Task: estimate the r²SCAN on HSE06 geometries result for Ge on Al's site next to a vacancy of N in wurtzite AlN [P63mc] (charge +1, spin 1/2, about Cs symmetry, nucleus: N with 3 Al at 1.89 to 1.91 Å and 1 Ge at 1.93 Å, 1.93 Å from the atom with the most spin) (remark: in a test radical the isotropic part was over 25% off the all-electron value).
Answer: ¹⁴N isotropic hyperfine coupling constant 20.5 MHz and dipolar hyperfine coupling T of ¹⁴N (A∥ = A_iso + 2T) 3.05 MHz